Cs2PbCl2At2 (I4/mmm) | HSE | average volume per atom: 46.4 Å3/atom
In2B2NAs3 (Amm2) | GGA-PBEsol (remark: doubtful) | near-Fermi-level density of states (DOS, window half-width ≈ 0.2 eV): 0.395 states/eV per atom